AsFeSb (space group Pmn2_1), (100) face, 6.1 Å film by PBE (remark: doubtful) -> surface energy 1.13 J m-2
CGe3 (space group P3m1), (11-20) face, 3.6 Å film by PBE (remark: doubtful: it includes the strain energy of another functional's geometry) -> surface energy 0.37 J m-2
GaIn4P3Sb2 (space group R3m), (11-20) face, 4.3 Å film by PBE -> E_vac − E_VBM 5.04 eV
zircon (ZrSiO4), (110) face, 7.0 Å film by HSE06@PBE -> electron affinity χ 2.83 eV
Ge2O4S2Sn (space group P1) by r²SCAN -> D_calc 4.048 g/cm³, mean NN distance 1.871 Å, unit-cell parameter a 4.962 Å, lattice constant b 5.909 Å, cell length c 5.997 Å, mean bond length at the O site for 2-fold coordination 1.813 Å
potassium zinc cadmium oxide K4Zn3CdO6 (space group P1) by PBE+D3(BJ) -> E_form -1.37 eV per atom
C2NbSi (space group R3m), Bi on the Si site, 1 in 7 by PBE (remark: doubtful: it includes the strain energy of another functional's geometry) -> substitution energy 3.05 eV
CsRbGa2S4 (space group C2), (100) surface, 17.7 Å film by PBE+D4 -> electron affinity χ 2.37 eV
Pt-Ni compound PtNi6 (space group C2/m) by MACE-MPA-0 (machine-learned potential) -> lowest zone-center optical phonon frequency (negative if imaginary) 100.2 cm⁻¹
yttrium cobalt nickel boride YCoNi3B (space group C222) by PBEsol -> E_form -0.46 eV per atom
cesium sodium scandium fluoride Cs2NaScF6 (space group Fm-3m), (110) face, 9.1 Å film by PBE -> calculated band gap 6.29 eV
alpha-quartz silicon dioxide, N on the O site, 1 in 18 by r²SCAN (remark: doubtful) -> maximum local spin moment 0.581 μB
titanium tantalum silicide Ti3TaSi8 (space group Cm), neutral C interstitial, 24-atom cell, from the pure elements by PBEsol -> formation energy 2.49 eV
Bi2Ge2SeTe4 (space group Cm) by PBEsol -> unit-cell parameter a 13.48 Å, lattice constant b 6.052 Å, cell length c 9.435 Å, D_calc 6.963 g/cm³, mean NN distance 2.845 Å, β (conventional cell) 134.4 deg
SiSn (space group P-6m2), (0001) face, 14.1 Å film, hydrogen-capped by RPBE -> electron affinity χ 3.92 eV
SiC (space group I-4m2), N substituting for C, under +1% of biaxial strain in the (001) plane, 1 in 16 by PBE -> substitution energy -0.38 eV
bismuth indium sulfide BiInS3 (space group Cm) by PET-OMat-S+D3(BJ) (machine-learned potential) -> G_H 19.95 GPa, aggregate Young's modulus Y (VRH) 51.02 GPa, maximum zone-centre vibrational frequency of the computational cell 321.1 cm⁻¹, Poisson's ratio ν_H in the Hill approximation 0.279
polar orthorhombic zirconium oxide by PBEsol -> calculated width of the largest electronic gap close to E_F 3.847 eV, calculated gap between the highest occupied and lowest unoccupied levels 3.847 eV; vs observed: ZrO2 (phase not stated): band gap = 5.8 eV (gate oxide)
TiPt2Te2Se4, sheet by PBEsol (remark: doubtful: the gap is so narrow that the bands may be inverted) -> hole effective mass (harmonic mean over directions) 0.457 m_0
GeSi11 (space group P3m1), neutral Si-site vacancy (site 9 of 11), 36-atom cell, Si-rich by PBE -> formation energy 3.46 eV
AgFSeSr (space group P4/nmm) by SevenNet-0 (machine-learned potential) -> E_form -2.03 eV per atom
CCdSiTe (space group R3m), (11-20) face, 3.9 Å film by PET-OMat-S (machine-learned potential) -> surface energy 0.34 J m-2
Ga2TeSe, sheet by PBE+D3 (remark: doubtful) -> electron affinity χ 3.92 eV
sodium nickel titanium oxide Na2NiTiO4 (space group P2/m), neutral Na-site vacancy (site 1 of 2), 32-atom cell by PBE (remark: doubtful: the cell's symmetry or starting geometry may have kept it from a lower structure) -> average outward displacement of the defect's nearest neighbors 0.076 Å, max. displacement of host atoms 0.117 Å
tantalum monocarbide (TaC) (space group F-43m), (110) face, 6.8 Å film by rev-vdW-DF2 (remark: doubtful: it includes the strain energy of another functional's geometry) -> surface energy 2.45 J m-2; vs observed: TaC (phase not stated): mean surface energy = 1.29 J/m² (1373 K)
GaAlN2 (space group Cm), neutral N vacancy (site 4 of 6), 36-atom cell by PBEsol (remark: doubtful: the moment doesn't fit the electron count, so bands are partly filled on this k-mesh) -> calculated width of the largest electronic gap close to E_F 2.491 eV, calculated gap between the highest occupied and lowest unoccupied levels 0.000 eV
Cd2SSe3Zn2 (space group Fmm2) by PET-OMat-S (machine-learned potential) -> bulk modulus 52 GPa
GaN, (110) film, about 10 Å thick, with Al for the outermost Ga by PBEsol -> electron affinity χ 3.82 eV
Ni-Zn-Sn compound NiZnSn2 (space group P-3m1), (11-20) face, 4.2 Å film by PBEsol -> mean NN distance 2.502 Å, extent of the slab's atomic coordinates along the surface normal 2.323 Å, minimum nearest-neighbour distance 2.492 Å
lead metagermanate (PbGeO3) (space group C2/m), neutral O-site vacancy (next to 2 Ge), 30-atom cell, from the pure elements by r²SCAN (remark: doubtful: it includes the strain energy of another functional's geometry) -> formation energy 4.20 eV
hexagonal Laves phase Os2Zr, (10-10) face, 4.5 Å film by LDA -> average DOS within approximately ±0.2 eV of the Fermi level 1.289 states/eV per atom
HfSi8Ta2Ti4V (space group Cmmm) by PET-OMat-S (machine-learned potential) -> E_form -0.40 eV per atom